At the GFN1-xTB (tight binding) level, ordered Si<sub>0.5</sub>Ge<sub>0.5</sub> [P2<sub>1</sub>, no. 4] shows an energy of mixing from Ge and Si in the P43212 structure of -61.86 meV/atom.